First-principles data

1. Ba2ZnIn4Ga3 (P-4m2): r2SCAN reflectivity (450 nm) 63 %, reflectivity (550 nm) 59 %, reflectivity (633 nm) 58 %, reflectivity (650 nm) 59 %
2. SrIr3Si2 (P6/mmm): r2SCAN maximum ρλ over the transport axes 28.3 ×10⁻¹⁶ Ω m²